- wurtzite Al$_{0.67}$Sc$_{0.33}$N(0001) thin-film capacitor with its top and bottom W(110) electrodes shorted together, 8 cation planes thick, ordered alloy with zigzag chains of the rarer cation, bcc W strained to fit the film, abrupt single-domain model, with 2/3 N added for each outermost cation at its top interface, polarized toward the top interface, at the interface that the polarization points away from: r²SCAN+rVV10 (remark: not checked against measurements) areal density of Sc(film)–W(electrode) contacts 15.7 per nm², closest Sc(film)···W(electrode) contact 2.71 angstrom, mean contact distance between the film's scandium and the electrode's tungsten atoms 3.31 angstrom